Calculations on BaPtBi in P-6m2 with PBEsol yield a bulk modulus of 55 GPa.
With r2SCAN, we obtain for BaSr2Au2 in P21/m a bulk modulus of 28 GPa.